The 24 Zn atoms in gallium zinc oxide (amorphous, 2 Ga per 1 Zn) (pristine, quenched model 4) was studied in HSE06 on r2SCAN geometries (remark: such values missed their lab check; a learned potential made the glass), where its mean abs(C_Q) of Zn-67 over all sites equals 20.1 MHz and its average absolute nuclear quadrupole coupling constant (C_Q) of ⁶⁷Zn for the 23 sites with 4-fold oxygen coordination equals 19.1 MHz. Within r2SCAN, the 12 Zn atoms in amorphous oxide with a metal composition of In:Ga:Zn = 2:3:1 (pristine, quenched model 8) (remark: such values missed their lab check; a learned potential made the glass) is found to have a mean abs(C_Q) of Zn-67 over all sites of 21.3 MHz and an average absolute nuclear quadrupole coupling constant (C_Q) of ⁶⁷Zn for the 10 sites with 4-fold oxygen coordination of 24.0 MHz.